Calculations on Ga replacing As near the interface between a HfO$_{2}$ overlayer and GaAs(110) (GaAs side of interface 1 (upper (110) face, against HfO$_{2}$), 3.1 Å deep, coordinated by 4 Ga) with hybrid DFT (HSE06) (remark: one site in one model; a metastable level; this method missed its lab check) yield a thermodynamic charge-state transition energy (+1/0) from the valence band top of GaAs of 0.13 eV, an E$_{CBM}$(GaAs) − ε(+1/0) of 1.11 eV, a +1/0 trap level above the valence band edge of amorphous HfO$_{2}$ of 3.59 eV, a CTL (+1/0) depth below the a-HfO$_{2}$ CBM of 1.97 eV, a thermodynamic charge-state transition energy (0/-1) from the valence band top of GaAs of 0.85 eV and an E$_{CBM}$(GaAs) − ε(0/-1) of 0.40 eV.
With HSE06 on r²SCAN geometries, we obtain for an O atom (bonded to 1 Ga and 3 Zn; 2.81 Å from the defect) at an O vacancy with one H 2.9 Å away (charge -1; as H on metal; the missing O was bonded to 4 Zn; the metals nearest to the vacant site are Zn at 1.1 Å, Zn at 1.6 Å, Zn at 2.2 Å, Zn at 3.2 Å and Zn at 3.3 Å) in amorphous indium gallium zinc oxide with an atomic ratio of In:Ga:Zn = 1:1:4 (remark: such values missed their lab check; a learned potential made the glass; metals trap two of the electrons, and in HSE06 such forms are almost never as stable as charge +1; includes a lasting rearrangement of the glass) a nuclear quadrupole coupling constant C_Q of ¹⁷O of -1.96 MHz.
With harmonic transition-state theory on RPBE//rev-vdW-DF2, we obtain for the dissociation of adsorbed HCOOH into adsorbed COOH and H on CO-precovered Mo(110) (10.7 CO per nm²) (slab area 1.12 × 10⁻¹⁴ cm² per cell) (remark: the barrier may be too high, as the path starts above the reactants' lowest state) a log10 of the backward rate constant in site⁻¹ s⁻¹ at 300 °C and unit coverages of 4.0.
With RPBE on r²SCAN geometries, we obtain for Mg migration by the interstitial mechanism in NbC (space group Fm-3m) (remark: not checked against measurements; the ideal crystal is unstable in this method) a migration energy for three-dimensional diffusion of 1.47 eV and a solution energy at the highest saddle point, relative to bulk Mg of 10.00 eV.
With r²SCAN + transition-state theory with a kT/h prefactor, we obtain for a regular O atom near the interface of Al2O3 on As-terminated In0.5Ga0.5As(001) (1.5 Å into the amorphous Al2O3 from interface 1, the upper As-terminated (001) face of In0.5Ga0.5As against Al2O3, total charge +1, reaction: H in a bond of the channel → H on the interface's O) (remark: one path at one site in one model; an end point may not be fully relaxed; more than one step, with one saddle converged; not checked against measurements) a log10 of the ZPE-corrected reverse rate constant in s⁻¹ at 125 °C of 4.0 and a log10 of the ZPE-corrected reverse rate constant in s⁻¹ at 400 °C of 7.9.
Calculations on the reaction AlH2(acac)* → AlH(acac)* + H* on Al-terminated NiAl(100) (acac: acetylacetonate) with harmonic transition-state theory on optB88-vdW//rev-vdW-DF2 (remark: the same calculation in rev-vdW-DF2 missed its lab check on barriers) yield a log10 of the backward rate constant in site⁻¹ s⁻¹ at 300 °C and unit coverages of 10.4 and a log10 of the reaction probability per incident gas molecule at 300 °C of 0.0.
Calculations on one palladium atom adsorbed on the bare (001) face of β-phase Mo$_{2}$N with transition-state theory on RPBE with rev-vdW-DF2's prefactor (remark: the same calculation in r2SCAN+rVV10 missed its lab check on barriers) yield a single-path hopping rate in the second most favorable direction at 25 °C of 1.4e-09 s⁻¹, a single-path hopping rate in the second most favorable direction at 100 °C of 2.7e-05 s⁻¹, a single-path hopping rate in the second most favorable direction at 250 °C of 2.0 s⁻¹ and a single-path hopping rate in the second most favorable direction at 400 °C of 1000 s⁻¹.
With RPBE on rescaled r²SCAN geometries, we obtain for the bound He–vacancy pair, with the vacancy on the Si site, in tungsten disilicide (space group No. 139) (He in a Si vacancy surrounded by 9 Si and 5 W, vacancy creation included, He supplied as gas, removed Si to pure Si) (remark: not checked against measurements; vacancy energies converge slowly with the cell's size in this crystal) a dissolution energy neglecting zero-point vibrations of 3.81 eV and a solution energy E$_{sol}$ with r²SCAN ZPE of 3.91 eV.